Crystal	Space group	Case	Functional	Remark	Maximum zone-center phonon frequency (no LO-TO splitting) [cm^-1]
Cd2ZnS3	P3m1	-	GGA-PBEsol	without LO-TO splitting	326
PbF4	I4/mmm	at 4 GPa	PBE+D3(BJ)	without LO-TO splitting	592